Simulation summary

Task: estimate the r2SCAN meta-GGA result for ScNbSb (I4/mmm).
Answer: average volume per atom 21.2 A^3/atom

Q: What does r2SCAN meta-GGA give for CuMgTi(PO4)3 (R3c)?
A: The average volume per atom is 11.8 A^3/atom.

Task: estimate the r2SCAN meta-GGA result for Sr3MoN4 (C2/c).
Answer: Mo 4d electron count per atom (filled states) 3.9, mean energy of the filled molybdenum 4d states measured from the valence band edge -3.01 eV, N 2p electron count per atom (filled states) 4.4 and mean energy of the filled nitrogen 2p states measured from the valence band edge -1.48 eV

Task: estimate the r2SCAN meta-GGA result for Al2ZnHf3 (P4/mmm).
Answer: Hf–Zn nearest-neighbor distance 2.89 Å and Hf–Al nearest-neighbor distance 2.95 Å

Task: estimate the r2SCAN meta-GGA result for CdZn2P2O8 (P-1).
Answer: principal component of the electric field gradient at the cadmium site 22.6 ×10²¹ V/m², quadrupole asymmetry parameter for cadmium 0.40, principal component of the electric field gradient at the zinc site -1.90 ×10²¹ V/m², quadrupole asymmetry parameter for zinc 0.91, magnitude of CQ(Zn) 5.60 MHz and max. NQR freq. (Zn) 1.50 MHz

Task: estimate the r2SCAN meta-GGA result for PdGaSb (P42/mmc).
Answer: Pd-4d N(EF) per eV per Pd atom 0.22, Ga-4s N(EF) per eV per Ga atom 0.14, Ga-4p N(EF) per eV per Ga atom 0.28, Sb-5s N(EF) per eV per Sb atom 0.085 and Sb-5p N(EF) per eV per Sb atom 0.32

Task: estimate the r2SCAN meta-GGA result for Bi4Au3Pd (Pmm2).
Answer: Pd–Bi nearest-neighbor distance 2.79 Å, Pd–Au nearest-neighbor distance 2.86 Å, Au–Au nearest-neighbor distance 2.91 Å and Au–Bi nearest-neighbor distance 2.91 Å

Task: estimate the HSE06 hybrid DFT result for In5TlBr6 (C2/m).
Answer: calculated band gap 1.72 eV